DFT results

r2SCAN meta-GGA run on theta-phase CuAl2, (112)[1-10] symmetric tilt GB, Ag on Al site, substituting on the most open Al site, one solute atom per 0.83 nm² (remark: not checked against measurements) finished: segregation energy from a substitutional site in bulk CuAl2 (negative if bound) = -0.41 eV
r2SCAN meta-GGA run on θ-CuAl2(001) (Al-terminated)/WC-type TaN(0001) (Ta-terminated) CSL interface with Si in place of Cu, substituting for Cu 2.9 Å from the interface plane, one solute atom per 1.08 nm², matched at 3:15 surface cells, rotated by 15°, TaN strained by 0.1% and -3.7% (remark: not checked against measurements; an idealized interface, with no sites tried inside the TaN) finished: segregation energy from a substitutional site in bulk CuAl2 (negative if bound) = 0.34 eV